DFT results

- ZnIn₆GeN₈ (Pm, No. 6): DFT (r2SCAN) unit-cell parameter a 6.071 Å, b lattice parameter 3.441 Å, c-axis lattice parameter 11.20 Å
- TiFeP (P6̄2m, No. 189): DFT (PBEsol) unit-cell parameter a 5.902 Å, c-axis lattice parameter 3.537 Å, density 6.288 g/cm³, average nearest-neighbor distance 2.346 Å, minimum distance between any two atoms 2.277 Å
- 3R-CuGaO₂, O-site S (S(O)), with 5.56% sulfur: hybrid DFT (HSE06) unit-cell parameter a 3.014 Å, c-axis lattice parameter 17.37 Å, mean dopant–neighbour distance over the 4 closest atoms 2.209 Å, ΔV/V (per-atom volumes) 3.634 %
- LaRhSn₂ (C2/m, No. 12), La-site Ba (Ba(La)) (14-fold site), 1/8 substitution: DFT (r2SCAN) unit-cell parameter a 17.92 Å, b lattice parameter 9.715 Å, c-axis lattice parameter 4.723 Å, mean dopant–neighbour distance over the 14 closest atoms 3.647 Å, ΔV/V (per-atom volumes) 1.254 %
- LaScHfPt2 (I-4m2), Zr substituting for Hf, 11.1% Zr: DFT (r2SCAN) unit-cell parameter a 4.572 Å, c-axis lattice parameter 10.97 Å, mean dopant–neighbour distance over the 4 closest atoms 2.704 Å, ΔV/V (per-atom volumes) 0.131 %
- Hg6SSe5 (Cm): DFT (PBEsol) unit-cell parameter a 22.36 Å, b lattice parameter 4.308 Å, c-axis lattice parameter 7.456 Å
- corundum-type Ti₂O₃, Ti-site Cd (Cd(Ti)), 1/16 substitution: DFT (r2SCAN) unit-cell parameter a 5.122 Å, c-axis lattice parameter 13.82 Å, mean dopant–neighbour distance over the 6 closest atoms 2.246 Å, ΔV/V (per-atom volumes) 1.489 %
- Bi₂O₂Se (I4/mmm, No. 139), Bi-site Ag (Ag(Bi)), 1/10 substitution: DFT (r2SCAN) unit-cell parameter a 3.888 Å, c-axis lattice parameter 12.87 Å, mean dopant–neighbour distance over the 4 closest atoms 2.604 Å, ΔV/V (per-atom volumes) 4.484 %
- Sn₅O₆ (P2₁/c, No. 14), Sn-site Tl (Tl(Sn)) (site 1 of 3), with 5% thallium: r²SCAN+rVV10 unit-cell parameter a 13.23 Å, b lattice parameter 4.852 Å, c-axis lattice parameter 5.879 Å, mean dopant–neighbour distance over the 6 closest atoms 2.241 Å, ΔV/V (per-atom volumes) -0.359 %
- Sr₂SnO₄ (Cmce, No. 64), Sr-site Cd (Cd(Sr)), 1/8 substitution: hybrid DFT (HSE06) unit-cell parameter a 5.718 Å, b lattice parameter 12.48 Å, c-axis lattice parameter 5.771 Å, mean dopant–neighbour distance over the 8 closest atoms 2.714 Å, ΔV/V (per-atom volumes) -0.649 %
- ScNiCuSn (F4̄3m, No. 216): DFT (r2SCAN) unit-cell parameter a 6.288 Å, density 7.637 g/cm³, average nearest-neighbor distance 2.723 Å, average distance d_avg from Ni to the 8 nearest atoms 2.723 Å
- LaCo₄Al (P6̄m2, No. 187), La-site Ba (Ba(La)), 1/6 substitution: DFT (PBEsol) unit-cell parameter a 5.143 Å, c-axis lattice parameter 3.810 Å, mean dopant–neighbour distance over the 18 closest atoms 3.170 Å, ΔV/V (per-atom volumes) 0.948 %
- Sc₄GaAl₃N₈ (Cm, No. 8), N-site C (C(N)) (site 6 of 8), 1/24 substitution: hybrid DFT (HSE06) unit-cell parameter a 11.27 Å, b lattice parameter 3.370 Å, c-axis lattice parameter 11.29 Å, mean dopant–neighbour distance over the 4 closest atoms 2.125 Å, ΔV/V (per-atom volumes) -0.048 %
- TlCoBiCl₆ (P312, No. 149), Cl-site Br (Br(Cl)), 1/18 substitution: hybrid DFT (HSE06) unit-cell parameter a 6.794 Å, c-axis lattice parameter 7.141 Å, mean dopant–neighbour distance over the 2 closest atoms 2.751 Å, ΔV/V (per-atom volumes) 0.567 %
- InSb-IV (Cmcm, No. 63), In-site Li (Li(In)) (site 1 of 2), 1/12 substitution: DFT (PBEsol) unit-cell parameter a 6.002 Å, b lattice parameter 6.151 Å, c-axis lattice parameter 17.38 Å, mean dopant–neighbour distance over the 8 closest atoms 3.118 Å, ΔV/V (per-atom volumes) -1.870 %
- TiTaNiAu (P4mm, No. 99): DFT (r2SCAN) unit-cell parameter a 3.195 Å, c-axis lattice parameter 6.046 Å
- Mg₆S₅Se (C2/m, No. 12), Se-site As (As(Se)), 1/6 substitution: hybrid DFT (HSE06) unit-cell parameter a 6.406 Å, b lattice parameter 11.18 Å, c-axis lattice parameter 6.419 Å, mean dopant–neighbour distance over the 6 closest atoms 2.695 Å, ΔV/V (per-atom volumes) 0.207 %
- Ru₂Ni₃Cu₂ (R3̄m, No. 166), Ni-site Au (Au(Ni)) (next to 12 Ni), with 8.33% gold: DFT (PBEsol) unit-cell parameter a 2.594 Å, c-axis lattice parameter 43.25 Å, mean dopant–neighbour distance over the 12 closest atoms 2.569 Å, ΔV/V (per-atom volumes) 1.807 %
- Nb₂CN (P3m1, No. 156), Nb-site W (W(Nb)) (site 3 of 4), with 6.25% tungsten: DFT (r2SCAN) unit-cell parameter a 3.107 Å, c-axis lattice parameter 10.66 Å, mean dopant–neighbour distance over the 6 closest atoms 2.222 Å, ΔV/V (per-atom volumes) -0.648 %
- CrMnFeGa (F-43m): DFT (PBEsol) unit-cell parameter a 5.618 Å
- TaCo₂Al (Fm3̄m, No. 225), Co-site vanadium, 1/16 substitution: DFT (r2SCAN) unit-cell parameter a 5.947 Å, mean dopant–neighbour distance over the 8 closest atoms 2.626 Å, ΔV/V (per-atom volumes) 1.338 %
- Mn₂TiS₄ (C2/m, No. 12): DFT (PBEsol) unit-cell parameter a 12.37 Å, b lattice parameter 3.285 Å, c-axis lattice parameter 5.872 Å, density 4.474 g/cm³, average nearest-neighbor distance 2.328 Å, ∠(a, c) of the conventional cell 117.2 deg
- Ag₄Zn₂Ga₅ (C2/m, No. 12): DFT (r2SCAN) unit-cell parameter a 19.61 Å, b lattice parameter 2.950 Å, c-axis lattice parameter 6.497 Å, density 8.248 g/cm³, average nearest-neighbor distance 2.726 Å, ∠(a, c) of the conventional cell 102.7 deg
- La₅Ru₂Au (Fmmm, No. 69), Ru-site Ni (Ni(Ru)), 1/8 substitution: DFT (r2SCAN) unit-cell parameter a 11.10 Å, b lattice parameter 11.20 Å, c-axis lattice parameter 14.14 Å, mean dopant–neighbour distance over the 9 closest atoms 3.025 Å, ΔV/V (per-atom volumes) -0.259 %
- In₂Ga₃AlSb₆ (P4̄m2, No. 115): hybrid DFT (HSE06) unit-cell parameter a 4.438 Å, c-axis lattice parameter 18.87 Å
- HfTaNb₂S₈, S-site Se (Se(S)) (next to 2 Nb and 1 Ta) in a sheet, 1/24 substitution: DFT (r2SCAN) unit-cell parameter a 3.456 Å, b lattice parameter 11.97 Å, out-of-plane distance between the outermost atoms 3.315 Å, mean dopant–neighbour distance over the 3 closest atoms 2.604 Å, change in the in-plane area per atom 0.296 %
- Ti2TaMoCo8 (Pmm2), V substituting for Ti (next to 12 Co, 2 Ta and 2 Ti), 1 in 4: DFT (r2SCAN) (remark: doubtful) unit-cell parameter a 4.724 Å, b lattice parameter 4.732 Å, c-axis lattice parameter 6.685 Å, mean dopant–neighbour distance over the 16 closest atoms 2.797 Å, ΔV/V (per-atom volumes) -0.631 %
- LaPd (Pnma, No. 62): DFT (r2SCAN) unit-cell parameter a 7.471 Å, b lattice parameter 4.724 Å, c-axis lattice parameter 5.789 Å
- ScPdP (P31m, No. 157), Pd-site Pt (Pt(Pd)), 1/9 substitution: DFT (r2SCAN) unit-cell parameter a 6.598 Å, c-axis lattice parameter 3.783 Å, mean dopant–neighbour distance over the 12 closest atoms 2.831 Å, ΔV/V (per-atom volumes) 0.041 %
- α-TeO₂ (P4₁2₁2, No. 92), Te-site vanadium, 1/8 substitution: DFT (r2SCAN) unit-cell parameter a 4.841 Å, c-axis lattice parameter 7.633 Å, mean dopant–neighbour distance over the 4 closest atoms 1.804 Å, ΔV/V (per-atom volumes) -1.296 %
- Sr₂YAg₂ (P4/mbm, No. 127): DFT (r2SCAN) unit-cell parameter a 8.175 Å, c-axis lattice parameter 4.706 Å
- MnNi₃Zn₂ (P4/mmm, No. 123), Zn-site In (In(Zn)), 1/8 substitution: DFT (r2SCAN) unit-cell parameter a 2.913 Å, c-axis lattice parameter 8.627 Å, mean dopant–neighbour distance over the 14 closest atoms 2.726 Å, ΔV/V (per-atom volumes) 2.668 %